First-principles data

compound, space group, theory, remark, excess enthalpy over a mechanical mixture of Cm InGa2AlSb4 and Cm InGa2AlAs4 [meV atom⁻¹]
InGa2AlSb3As, Cm, DFT (PBEsol), doubtful: it includes the strain energy of another functional's geometry, 33.39